With r2SCAN, we obtain for Mg segregated at the Σ9 (221)[1-10] symmetric tilt grain boundary in fcc Ir (replacing the least crowded iridium atom, one solute atom for every 0.89 nm²) (remark: this method missed its lab check) a ΔE$_{seg}$ (bulk Ir substitutional reference, negative = exothermic segregation) of -0.09 eV. Calculations on Ta at the coincidence interface of Ir(111) with Ta-terminated WC-type TaN(0001) (1.02 nm² of interface per solute atom, surface cell ratio 16:13, relative rotation 13.9°, residual TaN strain 2.7% / 2.7%) with PBEsol (remark: not checked against measurements; an idealized interface, with no sites tried inside the TaN) yield a minimum segregation energy over all sites, relative to a substitutional site in bulk Ir (negative if bound) of 0.09 eV. With r2SCAN, we obtain for Ti at the coincidence interface of Ir(111) with Ti(0001) (substitution at the Ir site under greatest compression, one solute per 1.02 nm², 16:13 surface-cell ratio, relative rotation 13.9°, Ti under 2.7% and 2.7% strain) (remark: not checked against measurements; an idealized interface, with no sites tried inside the Ti; the interface's composition is only metastable) a ΔE$_{seg}$ (bulk Ir substitutional reference, negative = exothermic segregation) of 0.27 eV.